- hafnium(IV) sulfide (space group P6$_{3}$/mmc): r2SCAN+D4 with the gap of HSE06 (remark: the shortest wavelength that was tried) shortest wavelength at which a waveguide's dispersion is anomalous 1339 nm
- CsGa2Al2Sb3Te2 (space group P-4m2): MPB, on r2SCAN+rVV10 with the gap of HSE06 shortest wavelength at which a waveguide's dispersion is anomalous 1049 nm